{"compound": "rutile TaO2", "space_group": "P42/mnm", "system": "(110) surface", "method": "r²SCAN", "work function [eV]": 3.68}
{"compound": "Nb1 Si1 Ti2", "space_group": "#86", "method": "r²SCAN", "density [g/cm³]": 5.50, "energy above competing phases [meV/atom]": -3, "cohesive energy [eV/atom]": 5.66, "states at Fermi level [per eV per atom]": 0.78}